- WMo2S6 (space group Cm), nanosheet, N = 4 layers: r²SCAN+D3(BJ)+SOC m_h* (harmonic average over directions) 0.834 m0
- TlBO3 (space group R-3c): r²SCAN m_h* (harmonic average over directions) 1.383 m0
- Li2AlGaSe4 (space group Pc): r²SCAN m_h* (harmonic average over directions) 0.547 m0
- Sn2O3 (space group C2/m), nanosheet, N = 2 layers: r²SCAN+D3(BJ)-ATM m_h* (harmonic average over directions) 1.257 m0
- BeS (space group P-3m1): LDA m_h* (harmonic average over directions) 0.729 m0
- Rb2KCu3As2 (space group R-3m): r²SCAN m_h* (harmonic average over directions) 1.089 m0, isotropic shear modulus μ (Hill approximation) 7.78 GPa, aggregate Young's modulus Y (VRH) 21.11 GPa, elastic stiffness constant C11 38.56 GPa, elastic stiffness constant C12 12.66 GPa, elastic stiffness constant C13 18.46 GPa
- Ba3Sr3BiSb2Cl3 (space group Cm): rev-vdW-DF2 m_h* (harmonic average over directions) 0.477 m0
- SrGeN2 (space group I-42d): r²SCAN m_h* (harmonic average over directions) 1.004 m0